Simulation summary

When PtAgCu (P3m1) is calculated with rMS-RPBEl, the density of electronic states g(E) within roughly 0.2 eV on either side of the Fermi level is 0.349 states/eV per atom and the mean Fermi velocity ⟨v$_{F}$⟩ is 8.632 10⁵ m/s. We ran MACE-MPA-0 (machine-learned potential) on Al$_{9}$MoRhW (P312) and found that its C$_{44}$ is 74.04 GPa, its Poisson's ratio from the Hill-averaged bulk and shear moduli is 0.295, its polycrystalline longitudinal sound velocity is 6.292 km/s, its isotropic aggregate V$_{S}$ is 3.392 km/s and its θ$_{D}$^el is 456.8 K. We ran HISS+SOC on Ag$_{3}$I$_{4}$Li (I$\bar{4}$2m) (+2% equibiaxial strain in (001)) and found that its calculated E$_{gap}$ is 3.2 eV. When B$_{4}$N$_{3}$P (Pm) is calculated with TASK, the calculated E$_{gap}$ is 1.5 eV. When AlF$_{6}$Sb (R$\bar{3}$) is calculated with HISS, the lowest zone-centre optic mode frequency (negative when imaginary) is 66.29 1/cm. When Ti5Mo3 (Im-3m) is calculated with MACE-MPA-0 (machine-learned potential), the cell volume per atom is 16 Å^3/atom. We ran LDA on AlB$_{5}$N$_{6}$ (R3) and found that its heat of formation is -1.4 eV per atom. We ran GGA-PBEsol on AlC$_{4}$MoTi$_{6}$ (P$\bar{6}$m2) and found that its lowest zone-centre optic mode frequency (negative when imaginary) is 35.90 1/cm. When Cu4TiTe4 (I-42m) is calculated with PET-OMat-S (machine-learned potential), the G$_{Hill}$ is 24.43 GPa, the Hill-averaged Young's modulus is 63.39 GPa, the C$_{11}$ is 75.17 GPa, the C$_{12}$ is 37.27 GPa, the C$_{13}$ is 41.00 GPa and the C$_{33}$ is 81.59 GPa. When CoNi$_{5}$ (P$\bar{6}$m2) is calculated with GGA-PBEsol (remark: without LO-TO splitting), the top zone-centre optical mode is 312 1/cm. We ran GGA-PBEsol on RePt3 (I4/mmm) (remark: without LO-TO splitting) and found that its top zone-centre optical mode is 190 1/cm. When AgAuCl$_{6}$ (R$\bar{3}$) (-1.5% equibiaxial strain in (0001)) is calculated with LDA (VWN), the calculated lowest direct band-gap energy E$_{dir}$ is 0.638 eV. We ran GGA-PBEsol on Nb2VCN2 (Cm) and found that its density of electronic states g(E) within roughly 0.2 eV on either side of the Fermi level is 0.508 states/eV per atom, its G$_{Hill}$ is 190.2 GPa, its Hill-averaged Young's modulus is 476.3 GPa, its isotropically averaged Drude plasma energy is 3.328 eV, its product of resistivity and electron mean free path, averaged over directions is 14.08 10⁻¹⁶ Ω m² and its Poisson's ratio from the Hill-averaged bulk and shear moduli is 0.252. We ran r²SCAN on niobium gallium carbide MAX phase (+1.6% equibiaxial strain in (10$\bar{1}$0)) and found that its density of electronic states g(E) within roughly 0.2 eV on either side of the Fermi level is 0.426 states/eV per atom, its elastic strain energy is 7.764 meV atom⁻¹ and its half-trace of the in-plane stress tensor (compression negative) is 5.401 GPa. When Al$_{3}$Zr$_{2}$ (P4/m) is calculated with r2SCAN-L, the density of electronic states g(E) within roughly 0.2 eV on either side of the Fermi level is 0.504 states/eV per atom. When Mg2CuN2 (C2/m) is calculated with TASK, the calculated lowest direct band-gap energy E$_{dir}$ is 0.660 eV. When tin triphosphide (Pmm2) (in the unit cell of SnAs$_{3}$) is calculated with MACE-MPA-0 (machine-learned potential) (remark: doubtful: it relaxed to a cell whose proportions differ from the given one's by over 8%; without LO-TO splitting), the top zone-centre optical mode is 336 1/cm. When Al$_{7}$Co (P2/m) (in the unit cell of AgAl$_{7}$) is calculated with r²SCAN, the calculated E$_{gap}$ is 0.0 eV. When NiCu2 (P-3m1) (+2.25% uniaxial strain along [11-20]) is calculated with GGA-PBEsol (remark: without LO-TO splitting), the top zone-centre optical mode is 266 1/cm. When B7NP6 (I-4m2) (-1.2% uniaxial strain along [001]) is calculated with GGA-PBEsol, the cell volume per atom is 11 Å^3/atom. When AtNaO$_{3}$ (R3c) is calculated with PBEsol0, the calculated E$_{gap}$ is 3.1 eV. We ran HSE on As$_{2}$Cs$_{2}$Ga$_{2}$O (C2/m) and found that its cell volume per atom is 27 Å^3/atom. When LuO$_{8}$PSbY (I$\bar{4}$m2) (in the unit cell of YLuPAsO$_{8}$) is calculated with GGA-PBEsol (remark: without LO-TO splitting), the top zone-centre optical mode is 1060 1/cm. We ran MS-B86bl on A15 SnZr$_{3}$ (Pm$\bar{3}$n) and found that its heat of formation is -0.4 eV per atom.